DFT results

When a single Hf atom adsorbed on the Cl-passivated Si(100)-2×1 surface with one Cl per dimer atom is calculated with rev-vdW-DF2 (remark: the same calculation in r2SCAN+rVV10 missed its lab check on metal adatoms; the adatom is only metastable, as it can enter the surface; the adatom is metastable, as it's lower once it enters or rearranges the surface; it lies within the top layers, so is no ordinary adatom), the adatom binding energy relative to the free atom (negative = bound) is -3.836 eV.
When an ordered monolayer of the carboxylic acid C12H22O2 (R-COOH → RCOO* + H*, R = undec-10-enyl, H* on a surface anion) on bare monoclinic HfO2(001) (3.79 molecules per nm², 1 per cell) is calculated with BEEF-vdW on rev-vdW-DF2 geometries (remark: this kind of calculation missed its lab check; such changes were mostly too negative; the surface may rebuild to a lower form; includes a rearrangement of the surface), the ΔWF upon coating (vacuum-level offset, band bending not included) is -1.54 eV.
We ran HSE06 on the Y_Al–N_i pair in wurtzite AlN (charge 0, spin 1/2, about Cs symmetry, nucleus: Al with 4 N at 1.79 to 1.88 Å, 1.79 Å from the atom with the most spin, mean of 2 alike) and found that its quadrupole coupling constant CQ(²⁷Al) is 5.43 MHz, its asymmetry parameter η is 0.79, its Voronoi atomic spin population ρ is 0.020 electrons, its Ns↑ − Ns↓ in the atom's PAW sphere is 0.004 electrons, its p-projected spin magnetization within the atom's PAW sphere is 0.011 electrons and its integrated d spin density inside the atomic PAW sphere is 0.008 electrons.
We ran harmonic transition-state theory on optB88-vdW//rev-vdW-DF2 on SiH2Cl2* → SiHCl2* + H* on O-precovered, Si-terminated Mo3Si(110) (17.0 O/nm²) (periodic surface cell of 1.35 square nanometres) (remark: the same calculation in rev-vdW-DF2 missed its lab check on clean surfaces' barriers; the surface itself rearranges; the layer rearranges into a lower form than its reference; it may split as it lands; the layer has a lower arrangement that the search missed; the barrier may be too high, as the path starts above the reactants' lowest state; counts from the reactant's rearranged layer; the top may be too high, as its layer is in a higher form than the reactant's; the search may have missed a lower arrangement of the layer; may include a further rebuilding of the surface) and found that its log10 of the rate constant of the forward reaction in s⁻¹ at 200 °C is -56.6, its log10 of the rate constant of the forward reaction in s⁻¹ at 300 °C is -44.7 and its log10 of the rate constant of the forward reaction in s⁻¹ at 400 °C is -36.4.